Calculated properties

monoclinic Zr$_6$Ga$_3$C$_2$N (space group C2/m) | r²SCAN | optical absorption per unit volume of a small spherical particle in water between 400 and 700 nm 15 μm²/μm³ | optical absorption per unit volume of a small spherical particle in water between 700 and 1350 nm 4.8 μm²/μm³
orthorhombic Ti$_4$ZnN$_2$ (space group Cmcm) | r²SCAN | optical absorption per unit volume of a small spherical particle in water between 400 and 700 nm 15 μm²/μm³ | optical absorption per unit volume of a small spherical particle in water between 700 and 1350 nm 5.3 μm²/μm³
NbW (space group Cmmm) | r²SCAN | optical absorption per unit volume of a small spherical particle in water between 400 and 700 nm 12 μm²/μm³ | optical absorption per unit volume of a small spherical particle in water between 700 and 1350 nm 4.3 μm²/μm³
cubic Ta$_3$Sb (space group Pm-3n) | r²SCAN | optical absorption per unit volume of a small spherical particle in water between 400 and 700 nm 9.4 μm²/μm³ | optical absorption per unit volume of a small spherical particle in water between 700 and 1350 nm 4.0 μm²/μm³